DFT results

| compound | symmetry | theory | remark | energy of formation [eV per atom] | experimental value |
|---|---|---|---|---|---|
| Nb2Rh9Zn | P4/mmm, No. 123 | PET-OMat-S (machine-learned potential) | - | -0.39 | - |
| LaRuIrAsP | C2221, No. 20 | r²SCAN+SOC | - | -0.99 | - |
| In6Al4P7NAs2 | Pm, No. 6 | DFT (r2SCAN) | - | -0.41 | - |
| LaRuSn3 | I4mm | r²SCAN+SOC | - | -0.52 | - |
| MnSeF | P3m1, No. 156 | rVV10 | - | -1.22 | - |
| Co2Al5 | P63/mmc, No. 194 | DFT (LDA) | doubtful: it includes the strain energy of another functional's geometry | -0.49 | formation enthalpy = -294 kJ/mol (ε) |
| ordered CsPbI0.75Cl2.25 | Pm, No. 6 | PET-MAD-S 1.6 (machine-learned potential) | - | -1.67 | - |
| Hf4Ta2NbC7 | C2/m, No. 12 | SCAN | doubtful: it includes the strain energy of another functional's geometry | -0.95 | - |
| BaLaBi | I4/mmm, No. 139 | r²SCAN+D4+SOC | doubtful: it includes the strain energy of another functional's geometry | -0.93 | - |
| Pb3Sn2SeTe4 | I4/mmm, No. 139 | r²SCAN+rVV10 | doubtful: it includes the strain energy of another functional's geometry | -0.43 | - |
| YSc2Ag3S6 | P31m, No. 157 | hybrid DFT (HSE06) | - | -1.47 | - |
| MgScCu2 | Fm-3m, No. 225 | DFT (r2SCAN) | - | -0.21 | - |
| Ta2Nb2C5 | Cm | DFT (r2SCAN) | - | -0.22 | - |
| ordered TaCo6Al0.5Ga0.5 | I4/mmm, No. 139 | DFT-PBEsol | - | -0.20 | - |
| Pd4Au5 | I4/mmm, No. 139 | DFT-PBEsol | - | -0.08 | - |
| ZrPdAg | I4mm, No. 107 | DFT (LDA) | doubtful: it includes the strain energy of another functional's geometry | -0.48 | - |
| Zr2TaTe6 | C2/m, No. 12 | DFT (r2SCAN) | doubtful: it includes the strain energy of another functional's geometry | -0.81 | - |
| Au4InSn2 | Pbam, No. 55 | MS-PBEl | doubtful: it includes the strain energy of another functional's geometry | -0.15 | - |
| Zr4Sn | Imma, No. 74 | hybrid DFT (HSE06) | - | -0.23 | - |
| TaW2Mo | Fm-3m, No. 225 | DFT-PBEsol | - | -0.08 | - |
| Na4H4Cl5F3 | Cm | PET-MAD-S 1.6+D3(BJ) (machine-learned potential) | - | -1.75 | - |
| In2HfSiO7 | Cm | DFT-PBEsol | - | -2.41 | - |
| TbRh2Ge2 | I4/mmm, No. 139 | DFT (r2SCAN) | - | -0.97 | - |
| CdHgSSe | Cm | DFT (r2SCAN) | - | -0.48 | - |
| ordered Hg0.5Zn0.5Se0.5Te0.5 | Pmn21, No. 31 | PET-OMat-S (machine-learned potential) | - | -0.37 | - |
| ordered CsCu3STe0.5Se0.5 | Cm, No. 8 | PET-OMAD-S (machine-learned potential) | - | -0.39 | - |
| Na3Sr3As2Sb | P-62m, No. 189 | PBEsol+D3 | doubtful: it includes the strain energy of another functional's geometry | -1.00 | - |
| Zr3RhNi2Ga3 | P-62m, No. 189 | vdW-DF2 | doubtful: it includes the strain energy of another functional's geometry | -0.53 | - |
| Y3RhPd2Sn3 | P-62m | hybrid DFT (HSE06) | doubtful: it includes the strain energy of another functional's geometry | -1.13 | - |
| ordered Cu2ZnSn0.5Ge0.5Se4 | Amm2, No. 38 | WC | doubtful: it includes the strain energy of another functional's geometry | -0.35 | - |
| ZrAg5 | C2/m, No. 12 | DFT-PBEsol | - | -0.02 | - |
| AuAg2S2 | I4/mmm | SCAN+rVV10 | doubtful: it includes the strain energy of another functional's geometry | -0.11 | - |